DFT results

| compound | system | functional | remark | thermochemical threshold energy at 0 K [eV] |
|---|---|---|---|---|
| the gas-phase dissociative ionization e⁻ + CrOBr → CrBr⁺ + O + 2 e⁻ | - | r2SCAN-D4//ωB97X-D3(BJ) | not checked against measurements; an electronic state is unsure | 13.45 |
| gas-phase dissociative ionization e⁻ + AlMe(OSiMe3) → Al(OSiMe3)⁺ + CH3 + 2 e⁻ | - | r2SCAN-D4//ωB97X-D3(BJ) | not checked against measurements | 9.79 |
| CF₂Cl⁺ formation from gas-phase CF₂ClBr (e⁻ + CF₂ClBr → CF₂Cl⁺ + Br + 2e⁻) | - | r2SCAN-D4//ωB97X-D3(BJ) | - | 11.22 |
| gas-phase ion-pair formation e⁻ + Zn(CH2tBu)Cl → ZnCl⁻ + CH2tBu⁺ (rearranged) + e⁻ | - | PBE0-D3(BJ)//ωB97X-D3(BJ) | not checked against measurements | 7.33 |
| SiH₂⁻ formation by DEA to SiH₂(py) with loss of pyridine in the gas phase | py: pyridine | PBE0-D3(BJ)//ωB97X-D3(BJ) | not checked against measurements | 0.21 |
| dissociative electron attachment to gas-phase NiPr forming CH₃⁻ and CH₃CHN | parent molecule: isopropylnitrene | ωB97M-V//ωB97X-D3(BJ) | not checked against measurements | 0.81 |
| electron-attachment-induced PF₃ loss from gas-phase CuCl(PF₃) giving CuCl⁻ | - | ωB97M-V//ωB97X-D3(BJ) | not checked against measurements | 0.17 |
| the gas-phase dissociative electron attachment e⁻ + WMe4 → WMe3⁻ + CH3 | - | CCSD(T)//ωB97X-D3(BJ) | not checked against measurements | 2.49 |
| formation of the ScH₂⁺/NH₂⁻ ion pair in electron collisions with free ScH₂(NH₂) molecules | - | CCSD(T)//ωB97X-D3(BJ) | not checked against measurements; a ground state's spin is unsure | 10.55 |
| gas-phase dissociative electron attachment e⁻ + InMe(OSiH3) → InMe + SiH3O⁻ | - | ωB97M-V//ωB97X-D3(BJ) | not checked against measurements | -0.45 |
| Ru(NH₂)⁻ + F dissociation channel of electron attachment to an isolated RuF(NH₂) molecule | - | B2GP-PLYP-D3(BJ)//ωB97X-D3(BJ) | not checked against measurements; a ground state's spin is unsure | 4.30 |
| the gas-phase dissociative electron attachment e⁻ + PO(OH) → P(OH) + O⁻ | - | ωB97M-V//ωB97X-D3(BJ) | not checked against measurements | 5.74 |
| Br⁻ production by DEA to gas-phase GeBr₃I with GeBr₂I as the neutral fragment | - | ωB97M-V//ωB97X-D3(BJ) | not checked against measurements | -0.31 |
| gas-phase ion-pair dissociation e⁻ + WF₃Cl₂ → WF₃Cl⁺ + Cl⁻ + e⁻ | - | B2GP-PLYP-D3(BJ)//ωB97X-D3(BJ) | not checked against measurements | 8.41 |
| F⁻ production by DEA to gas-phase NbOF with NbO as the neutral fragment | - | r2SCAN-D4//ωB97X-D3(BJ) | not checked against measurements | 2.56 |
| the gas-phase dissociative ionization e⁻ + TaF4Cl → TaF4 + Cl⁺ + 2 e⁻ | - | CCSD(T)//ωB97X-D3(BJ) | not checked against measurements | 17.15 |
| the gas-phase dissociative ionization e⁻ + TiCl3(NHMe) → TiCl3 + NHMe⁺ (rearranged) + 2 e⁻ | - | PBE0-D3(BJ)//ωB97X-D3(BJ) | not checked against measurements | 9.23 |
| gas-phase dissociative electron attachment e⁻ + WMe6 → WMe5⁻ + CH3 | - | r2SCAN-D4//ωB97X-D3(BJ) | not checked against measurements | 0.66 |
| gas-phase dissociative ionization e⁻ + Si(NMe2)(OMe)3 → Si(NMe2)(OMe)2⁺ + OCH3 + 2 e⁻ | - | r2SCAN-D4//ωB97X-D3(BJ) | not checked against measurements | 10.65 |
| gas-phase dissociative electron attachment e⁻ + PH2(OEt) → PH2 + OEt⁻ | - | CCSD(T)//ωB97X-D3(BJ) | not checked against measurements | 1.73 |
| H⁻ production by DEA to gas-phase SnHCl₃ with SnCl₃ as the neutral fragment | - | r2SCAN-D4//ωB97X-D3(BJ) | not checked against measurements | 2.10 |
| I⁻ production by DEA to gas-phase ZrClI with ZrCl as the neutral fragment | - | ωB97M-V//ωB97X-D3(BJ) | not checked against measurements; a ground state's spin is unsure | 0.89 |
| the gas-phase dissociative ionization e⁻ + Ta(SiH3)Cl4 → TaCl4⁺ + SiH3 + 2 e⁻ | - | PBE0-D3(BJ)//ωB97X-D3(BJ) | not checked against measurements | 9.02 |
| gas-phase dissociative ionization e⁻ + MgHEt → MgH + C2H5⁺ + 2 e⁻ | - | PBE0-D3(BJ)//ωB97X-D3(BJ) | not checked against measurements | 10.39 |